Calculated properties

[PBEsol, on the structure from HSE06+D3, of the electrons alone] SbBr3 (R-3): PBEsol refractive index = 2.180, birefringence Δn calculated with PBEsol = 0.244; vs observed: SbBr3 (phase not stated): refractive index 1.74 (at 589 nm), size of the birefringence 0.05 (at 589 nm)